First-principles data

Task: estimate the DFT (LDA) result for a vanadium dopant on a Cr site (4-fold site) in Cr5MgSe8 (I-4m2, tetragonal) (1 of 10 replaced).
Answer: net spin moment of the cell 31 μB and largest spin moment on one atom 3.882 μB

Q: What does DFT (r2SCAN) give for a Li dopant on a Ga site in GaCu2Hf2 (P4/mbm, tetragonal) (1 of 6 replaced)?
A: The substitution energy is 1.77 eV.